compound	space group	case	theory	remark	result
rhombohedral perovskite LaAlO<sub>3</sub>	-	complex of a La-site vacancy and a Mg substitutional on Al	hybrid DFT (HSE06)	the host may rearrange around Mg_Al–v_La(0)	net magnetic moment of the defect with charge 0 0 Bohr magnetons
bixbyite In2O3	Ia-3	Mg on In's site next to interstitial F	hybrid DFT (HSE06)	Mg_In–F_i(0) can rearrange into a lower defect; Mg_In–F_i can rearrange into a lower defect	net magnetic moment of the defect with charge 0 2 Bohr magnetons
baddeleyite (ZrO<sub>2</sub>)	-	complex of a Ta substitutional on Zr and a Ga substitutional on Zr	hybrid DFT (HSE06)	-	net magnetic moment of the defect with charge +1 1 Bohr magnetons; net magnetic moment of the defect with charge 0 0 Bohr magnetons; net magnetic moment of the defect with charge -1 1 Bohr magnetons
β-Ga<sub>2</sub>O<sub>3</sub>	-	complex of a Zn substitutional on Ga and a Si substitutional on Ga	hybrid DFT (HSE06)	-	net magnetic moment of the defect with charge +1 1 Bohr magnetons; net magnetic moment of the defect with charge 0 0 Bohr magnetons
alpha-Al<sub>2</sub>O<sub>3</sub>	R-3c	complex of an O self-interstitial and a La substitutional on Al	hybrid DFT (HSE06)	-	net magnetic moment of the defect with charge +2 2 Bohr magnetons; net magnetic moment of the defect with charge +1 1 Bohr magnetons; net magnetic moment of the defect with charge 0 0 Bohr magnetons; net magnetic moment of the defect with charge -2 0 Bohr magnetons
rutile GeO<sub>2</sub>	P4<sub>2</sub>/mnm	complex of a Ga substitutional on Ge and a Ga substitutional on Ge	hybrid DFT (HSE06)	-	net magnetic moment of the defect with charge 0 2 Bohr magnetons; net magnetic moment of the defect with charge -1 1 Bohr magnetons; net magnetic moment of the defect with charge -2 0 Bohr magnetons
C	Fd-3m	Be on C's site	hybrid DFT (HSE06)	another spin is within 0.1 eV	net magnetic moment of the defect with charge 0 2 Bohr magnetons
alpha-quartz SiO<sub>2</sub>	P3<sub>2</sub>21	complex of a Na interstitial defect and a Zr substitutional on Si	hybrid DFT (HSE06)	the host may rearrange around Zr_Si–Na_i(-1)	net magnetic moment of the defect with charge -1 0 Bohr magnetons